r²SCAN predicts that K2PbF4 (space group Pbam) has a ΔEf of -2.8 eV atom⁻¹.
r²SCAN gives BaTl2O2 (space group R-3m) a ΔEf of -1.5 eV atom⁻¹.
r²SCAN gives Ru5TiSi4 (space group R-3m) a ΔEf of -0.8 eV atom⁻¹.
r²SCAN gives Ti5Pd4P4 (space group I4/m) a ΔEf of -1.0 eV atom⁻¹.
r2SCAN+U predicts that CrNa2F4 (space group P21/c) has a ΔEf of -2.9 eV atom⁻¹.
r²SCAN gives Mn4Sm3SrO12 (space group Pm) a ΔEf of -2.9 eV atom⁻¹.
r2SCAN+rVV10 gives Zn5TeSe4 (space group I-4m2) a ΔEf of -0.8 eV atom⁻¹.
r²SCAN predicts that cubic BAs (space group F-43m) has a ΔEf of -0.1 eV atom⁻¹.
r2SCAN+rVV10 predicts that Lu2Se2S (space group Immm) has a ΔEf of -2.1 eV atom⁻¹.
r²SCAN gives ZnBeSe2 (space group I-42d) a ΔEf of -0.9 eV atom⁻¹.
r²SCAN gives SnZrSb (space group P4/nmm) a ΔEf of -0.5 eV atom⁻¹.
r²SCAN gives ZnTi2N MAX phase a ΔEf of -1.1 eV atom⁻¹.
r2SCAN+U gives CrPdSbO6 (space group P42nm) a ΔEf of -1.5 eV atom⁻¹.
r²SCAN gives WMgSrBaO6 (space group P4/nmm) a ΔEf of -3.0 eV atom⁻¹.
r2SCAN+U gives CrGeO4 (space group I41md) a ΔEf of -2.0 eV atom⁻¹.
As measured, PtTe2 (P-3m1) has a formation enthalpy of -14 kcal/mol, or -0.202 eV/atom (298 K). r2SCAN+rVV10 gives 1T-PtTe2 a ΔEf of -0.4 eV atom⁻¹.
r²SCAN gives Mn2Co3Si (space group Cmmm) a ΔEf of -0.3 eV atom⁻¹.
r²SCAN predicts that BiY2O2 (space group I4/mmm) has a ΔEf of -2.9 eV atom⁻¹.
r²SCAN predicts that Ti2BaO5 (space group Pnma) has a ΔEf of -3.4 eV atom⁻¹.
r²SCAN gives diamond-cubic Ge (space group Fd-3m) a ΔEf of 0.0 eV atom⁻¹.
r²SCAN gives Pt12Si5 (space group I4/m) a ΔEf of -0.6 eV atom⁻¹.
r²SCAN predicts that YMnSn2 (space group Pbam) has a ΔEf of -0.5 eV atom⁻¹.
r²SCAN gives ilmenite SnCdO3 (space group R-3) a ΔEf of -1.6 eV atom⁻¹.
r2SCAN+U predicts that trirutile VTa2O6 has a ΔEf of -3.0 eV atom⁻¹.
r2SCAN+rVV10 gives Mg2BaSb2 (space group P-3m1) a ΔEf of -1.0 eV atom⁻¹.
r²SCAN predicts that BeZnGe2N4 (space group Pc) has a ΔEf of -0.5 eV atom⁻¹.
r²SCAN predicts that Cd2SrAs2 (space group P-3m1) has a ΔEf of -0.8 eV atom⁻¹.
r2SCAN+U gives Nb4FeMnO12 (space group P21212) a ΔEf of -2.8 eV atom⁻¹.
r2SCAN+rVV10 gives InZnAgTe3 (space group C2221) a ΔEf of -0.4 eV atom⁻¹.
r2SCAN+rVV10 gives BiInS2 (space group P21/m) a ΔEf of -0.6 eV atom⁻¹.
HSE gives ScLaGe2O7 (space group C2) a ΔEf of -2.7 eV atom⁻¹.
r²SCAN predicts that AlMn6ScGe5 (space group P-6m2) has a ΔEf of -0.3 eV atom⁻¹.